With PBEsol on HSE06 geometries, we obtain for the In_Hf–Cu_i center in monoclinic hafnia in P21/c (charge -1, spin 1/2, about C1 symmetry, nucleus: Hf with 7 O at 2.04 to 2.28 Å, 4.36 Å from the atom with the most spin) (remark: hardly checked against measurements for such a metal; this charge is never the stable one; the orbital term is left out, and may be large; the isotropic part lacks core polarization) an isotropic hyperfine coupling constant of ¹⁷⁷Hf of 44.3 MHz and a ¹⁷⁷Hf anisotropic hyperfine parameter b (A∥ = a + 2b) of 1.30 MHz. With PBEsol on r2SCAN geometries, we obtain for Zr-site Re in amorphous Cu50Zr50 (averaged over sites) (remark: not checked against measurements; a learned potential made the glass; only 1 site gave a value) an E_sub (vs. bulk Re and bulk Zr) of 0.87 eV. With optB88-vdW on rev-vdW-DF2 geometries, we obtain for an ordered monolayer of the carboxylic acid C12H22O2 (R-COOH → RCOO* + H*, R = undec-10-enyl, H* on a surface anion) on clean (-111) surface of monoclinic ZrO2 (remark: not checked against measurements; a small difference, which magnifies errors) a ΔE_rxn per additional molecule for a coverage change from 2.25 to 4.51 nm⁻² (exothermic if negative) of -2.8 eV. Calculations on a freestanding 1.77 nm (111) film of cubic CoSi (cobalt monosilicide) in P213 (28 atomic planes, top and bottom surfaces differ, upper one terminated by Co and cut 0.71 Å above the nearest underlying Si plane) with PBEsol on rescaled r2SCAN geometries (remark: not checked against measurements) yield an energy per atom relative to the bulk crystal at 0 K of 0.201 eV/atom and an energy relative to bulk, normalised to the nominal surface area (T = 0 K) of 2.71 J/m2. With DFT (PBEsol), we obtain for the band of the N-H stretch of weakly hydrogen-bonded NH bonded to two Si (3 modes per cell) at the reacting site before the step N-H* + HfBr4 → N-HfBr3* + HBr on β-Si3N4(0001) with NH2 and NH coverages of 6.0 and 6.0 nm⁻² (computational cell 1.5 nm² in area) (remark: not checked against measurements; rough, from few k-points) a total in-plane IR intensity per cell (both components added) of 1300 km/mol. With RPBE on r2SCAN geometries, we obtain for interstitially incorporated Mg in amorphous TaN (inserted into the largest voids, then relaxed, average over sites) (remark: the same calculation in r2SCAN missed its lab check; a learned potential made the glass; an estimate, as the glass settled further at some sites; some hops end in hardly any well; single hops understate the barrier to diffusion) an E_sol at the saddle point of the easiest hop, referenced to bulk Mg of 2.14 eV. Calculations on sp²-bonded amorphous BN with a single Ni interstitial (q = +1, EF = Eg/2 above the VBM, average of the lowest-energy sites of all cells) with DFT (r2SCAN) (remark: not checked against measurements; the glass is a bond-switching model; the glass settled further in some cells) yield a heat of solution relative to bulk Ni of 1.24 eV and a solution energy relative to a free nickel atom of -3.35 eV. Calculations on Si2H6(ads) → SiH3SiH2(ads) + H(ads) on Me-amd-precovered (2.5 nm⁻²) Rh(111) (1.57 nm² cell, Me-amd: N,N'-dimethylacetamidinate) with rev-vdW-DF2 (remark: this method missed its lab check on clean surfaces' barriers; the saddle has no imaginary mode on a rigid slab; the saddle is mainly another motion than the bond's breaking; further bonds break past the saddle) yield an energy of the activated complex relative to the reactant in the gas phase of -0.06 eV. With hybrid DFT (HSE06), we obtain for Zn on Ga's site next to interstitial F in wurtzite GaN in P63mc (charge -1, spin 1/2, about Cs symmetry, nucleus: F with 1 Zn at 1.96 Å, 1 N at 2.19 Å and 2 Ga at 2.20 Å, part of the defect, 2.19 Å from the atom with the most spin) (remark: in a test radical the isotropic part was over 25% off the all-electron value) a smallest-magnitude ¹⁹F HFC tensor principal component of 121 MHz, a middle-magnitude ¹⁹F HFC tensor principal component of 123 MHz, a largest-magnitude ¹⁹F HFC tensor principal component of 540 MHz and a core-electron contribution A1c to the ¹⁹F Fermi contact term of -93.1 MHz. With DFT (PBEsol), we obtain for randomly placed Nb atoms on Mo sites in Mo in Im-3m (12.0 per 100 lattice sites) a root-mean-square displacement of atoms from their ideal lattice positions of 0.03 angstrom and a largest principal strain against the perfect crystal at equal volume, in any cell, uncertain by up to 2 points of 0.1 %. Calculations on Sn diffusion via vacancies in hexagonal NbSi2 (niobium disilicide) in P6222 (on the Si sublattice, in a pair with one Si vacancy) with RPBE on r2SCAN geometries (remark: not checked against measurements; activation energies built on it missed their lab check) yield a diffusion barrier along [1-10] of 0.95 eV, an upper limit on the migration energy for diffusion in all three dimensions of 1.00 eV and an E_saddle,max (solute hops) − E_min (solute–vacancy pair) of 0.68 eV. Calculations on the reaction O-GaEt2* + NH2 → O-GaEt(CH2CH2)* + NH3 (hydrogen abstraction by a radical; following O-H* + GaEt3 → O-GaEt2* + C2H6; the grafted Ga is bonded to one O and one OH of the surface) on α-cristobalite SiO2(101) slab with 4.9 single Si–OH groups per square nanometer of surface (simulation box cross-sectional area: 1.63 nm2) with RPBE//r2SCAN+rVV10 (remark: not checked against measurements; depends by tenths of an eV on whether the radical is hydrogen-bonded; depends on whether the radical takes a hydrogen bond) yield an energy barrier relative to the adsorbed reactants of 0.02 eV, an E(TS) − E(separated reactants) of -0.21 eV, an activation barrier for the reverse reaction, starting from the adsorbed products of 0.74 eV and an overall ΔE‡ including the desorption step (greatest rise from any state to any that follows it) of 0.33 eV. With DFT (r2SCAN), we obtain for the Te_i defect in cubic cadmium telluride (spin-polarized, total moment 0 μB at charge state +2 and 1 μB at charge state +1) (remark: the same atoms are lower as another defect; one charge would lose its carrier to a band; from an extrapolated curve; such values missed their lab check) a Franck–Condon shift dFC in charge state +2, from the geometry of charge state +1 of 0.79 eV. With hybrid DFT (HSE06), we obtain for the V_O defect in zircon-type ZrSiO4 (charge +1, spin 1/2, about Cs symmetry, nucleus: O with 1 Si at 1.63 Å and 2 Zr at 2.16 to 2.23 Å, 3.51 Å from the atom with the most spin, mean of 2 alike) (remark: this charge is never the stable one) a ¹⁷O HFC principal value Aii (lowest in magnitude) of -2.66 MHz, an intermediate-magnitude principal value of the ¹⁷O hyperfine tensor of -2.76 MHz, a principal component of A(¹⁷O) with the largest absolute value of -9.84 MHz and a core-polarisation term of the isotropic ¹⁷O HFCC of 1.71 MHz. Calculations on interstitial F at the Si-terminated NiSi2(111)/Si-terminated 3C-SiC(111) coincidence interface (areal solute density 1/1.13 nm⁻², commensurate 9:13 surface cells, θ = 13.9°, ε(SiC) = 2.9%, 2.9%) with DFT (PBEsol) (remark: not checked against measurements; an idealized interface, with no sites tried inside the SiC) yield an E_seg at the most stable site, relative to a bulk NiSi2 interstitial site (negative = bound) of -1.81 eV. With hybrid DFT (HSE06), we obtain for the Be_C defect in 4H-silicon carbide (4H polytype, charge +3, spin 1/2, on the quasi-cubic site of C, about C1 symmetry, nucleus: Si with 3 C at 1.85 to 1.88 Å, with the most spin) (remark: the isotropic part lacks core polarization) a Fermi-contact hyperfine coupling a for silicon-29 of -148 MHz and an anisotropic HF interaction constant b for ²⁹Si (defined by A∥ = a + 2b) of -27.6 MHz. With DFT (PBEsol), we obtain for perovskite BaZrO3 with 1 Mg substituting for Zr and 1 O vacancy per 8 formula units (stress-free monoclinic cell (Cm), most stable ordering examined, a ≤ b ≤ c in pseudocubic notation, constant-strain values for one domain at 0 K) (remark: the same calculation in r2SCAN+rVV10 missed its lab check; functionals disagree on whether it's polar; the cell is polar, so this may be a frozen ferroelectric's response) a lowest principal value of the static dielectric constant κ of 38.6, an intermediate principal static relative permittivity of 44.8 and a largest eigenvalue of the static dielectric tensor of 51.8. Calculations on RuSi in Pm-3m (in hydrostatic tension) with DFT (r2SCAN) (remark: past the first instability in r2SCAN) yield an energy change ΔE from the unstrained state at 6% average linear strain of 278.6 meV atom⁻¹, an energy change ΔE from the unstrained state at 8% average linear strain of 461.6 meV atom⁻¹, an energy change ΔE from the unstrained state at 10% average linear strain of 672.4 meV atom⁻¹, an energy change ΔE from the unstrained state at 12% average linear strain of 902.8 meV atom⁻¹, an energy change ΔE from the unstrained state at 14% average linear strain of 1146.9 meV atom⁻¹ and an energy change ΔE from the unstrained state at 16% average linear strain of 1399.7 meV atom⁻¹. Calculations on the Rh_Mg defect in magnesium aluminate spinel with r2SCAN with HSE06 band edges (remark: a further charge may be stable) yield a highest thermodynamically stable charge state of 3 e and a q_min (lowest stable charge state) of -3 e. Calculations on interfacial Zn at coincident W(001)/TiN(001) (areal solute density 1/0.80 nm⁻², commensurate 8:9 surface cells, θ = 45°, ε(TiN) = -0.2%, -0.2%) with RPBE (remark: the same calculation in r2SCAN missed its lab check; an idealized interface, with no sites tried inside the TiN) yield a Rice-Wang change in work of separation per solute atom, solute on the W fracture surface (negative if embrittling) of -1.05 eV. Calculations on a bilayer of GaSe-type Ga2SSe (S-Ga-Ga-Se from the bottom) on ZrS2 in AbC AccA stacking (sites lettered from the bottom, anions in capitals, strained to a common lattice) with HSE06 on r2SCAN+rVV10 geometries (remark: not checked against measurements) yield an energy of the top of the valence band measured from the vacuum level on the upper side, at 0.17 of the distance from Γ to K of -6.343 eV, a VBM weight on layer 1 from the bottom of 10 %, a VBM weight on layer 2 from the bottom of 90 %, an EC(M) − E_vac,top of -4.906 eV, a fraction of the CBM state localized on layer 1 from the bottom of 99 % and a fraction of the CBM state localized on layer 2 from the bottom of 1 %. With DFT (r2SCAN), we obtain for interstitial Co diffusion in hexagonal HfB2 (hafnium diboride) in P6/mmm (remark: not checked against measurements) an in-plane migration barrier, (001) plane of 1.79 eV, an Em (3D) of 2.22 eV, an energy of the true interstitial relative to the lowest-energy configuration, in which it occupies a host site of 1.39 eV and a diffusion barrier between interstitial sites, excluding paths that rest on a host atom's site of 0.40 eV. Calculations on an ordered monolayer of the thiol C11H25NS (R-SH → RS* + ½ H2, R = 11-aminoundecyl) on unmodified copper (100) (molecules packed at 3.94 per nm², 1 to a cell) with BEEF-vdW on rev-vdW-DF2 geometries (remark: not checked against measurements) yield a φ (uncoated substrate) of 4.77 eV. With rev-vdW-DF2, we obtain for the fragmentation of surface-bound AlH(CH3)2 into AlH(CH3) and CH3 adsorbates on Al-terminated Al3Ti(110) after preadsorption of 15.0 × 10¹⁴ F atoms/cm² (slab area 1.4 × 10⁻¹⁴ cm² per cell) (remark: the layer has a lower arrangement that the search missed; the barrier may be too high, as the path starts above the reactants' lowest state; the saddle has no imaginary mode on a rigid slab; the surface itself rearranges; the layer rearranges into a higher form than its reference, and a lower one may exist; may include a further rebuilding of the surface; the saddle is mainly another motion than the bond's breaking) a dTS(Al-C), breaking bond of 2.36 angstrom, a net atomic Bader charges summed over the adsorbate in the transition state of 0.13 e and a zero-point energy contribution to the forward activation barrier of 0.00 eV.